Simulation summary

Ge2SiC (P3m1), at 8 GPa by LAK => volume 17 Å³/atom
alpha-quartz BeF2 by DFT-r2SCAN => calculated band gap 9.3 eV
AlGaP2 (No. 8), on the lattice of InAlP2 by DFT-PBEsol => electron effective mass 0.12 m_e
V2S3Te (P3m1), on the lattice of Mo2S3Te by PBE+D3(BJ) => calculated band gap 0.0 eV
OPtS (No. 156) by DFT (LDA) => volume 13 Å³/atom
CuPdSn8 (No. 21), on the lattice of PdAuSn8 by TPSS => density of states within about 0.2 eV of the Fermi level 0.425 states/eV per atom
MgCdZn2O4 (P3m1) by revPBE => calculated band gap 0.6 eV
Al3Ir (P63/mmc) by DFT-r2SCAN => lowest optical phonon at the zone centre (negative if imaginary) 111.8 cm⁻¹
Si3Sn7 (No. 44), -2% biaxial strain in the (001) plane by DFT-PBEsol => volume 24 Å³/atom
Se7TeW4 (No. 156), -2.4% biaxial strain in the (0001) plane by PBE+D3(BJ) => lowest optical phonon at the zone centre (negative if imaginary) 18.71 cm⁻¹
α-N4Si3, +4.5% shear strain between [1-100] and [0001] by DFT-PBE => electron effective mass 0.63 m_e [experiment: N4Si3 (amorphous): electron mass = 0.5 m_e (film, approximate value)]
Al4P2AsSb (Pmm2), +2% uniaxial strain along [010], other dimensions held by DFT-r2SCAN => energy relative to the unstrained cell 4.033 meV/atom, uniaxial stress, positive in tension 2.779 GPa
LaNdS6, nanosheet by DFT-PBEsol => magnetic moment 0.3 μB/atom
MgS6Zn5 (No. 146) by DFT-PBEsol => calculated band gap 2.3 eV
AuCuIn8Mn2 (No. 89) by PW91 (remark: doubtful: it includes the strain energy of another functional's geometry) => formation energy 0.0 eV/atom
Co (No. 139) by PET-OMat-S (machine-learned potential) (remark: doubtful: the cell is unstable against strain in DFT) => elastic constant C11 159.1 GPa, elastic constant C12 218.3 GPa, elastic constant C13 147.8 GPa, elastic constant C33 268.8 GPa, elastic constant C44 125.8 GPa